{"compound": "amorphous InGaZnO4 of low density (4.75 g/cm³)", "method": "r²SCAN", "remark": "a learned potential made the glass", "share of Zn atoms with coordination number 3 [%]": 12, "share of Zn atoms with coordination number 4 [%]": 83, "share of Zn atoms with coordination number 5 [%]": 4}